DFT results

[LAK] CdMn2Br6 [P-31m], sheet, 2 layers: computed E_gap = 3.1 eV
[HISS] NaScS2 [R-3m], (11-20) surface, 3.7 Å film: computed E_gap = 4.4 eV